DFT results

## MnSc₂O₄ (Imma, orthorhombic)
r2SCAN results
volume: 12.2 Å3/atom

## LiCa₄B₃N₆(100) surface (Im-3m, cubic)
r2SCAN results
surface energy: 1.33 J m⁻²

## Sc₂Nb₃Ge₃(010) surface (Amm2, orthorhombic)
r2SCAN results
surface energy: 1.81 J m⁻²

## Pd₈Pt₇OsF₄₈ (R-3, rhombohedral)
r2SCAN0 results
remark: the magnetic order is undecided
total magnetic moment per atom: 0.16 μB/atom

## Hf₂NbAl (Cmcm, orthorhombic)
r2SCAN results
density ρ: 10.26 g cm⁻³
decomposition energy (negative if stable): 25 meV per atom
atomization energy per atom: 5.93 eV/atom
total density of states (TDOS) at EF: 0.67 per eV per atom

## PbCuF₄ (I4/mcm, tetragonal)
PBEsol results
largest atomic magnetic moment: 0.68 Bohr magnetons
magnetic polarization J: 0.00 T
energy of the lowest non-ferromagnetic order relative to the ferromagnetic state: -5 meV per magnetic atom

## K2MgGeTe4 (I-42m)
vdW-DF-cx results
density ρ: 4.42 g cm⁻³
decomposition energy (negative if stable): -14 meV per atom

## ScZr₃ (P6₃/mmc, hexagonal)
r2SCAN results
r²SCAN adsorption energy of H: -1.22 eV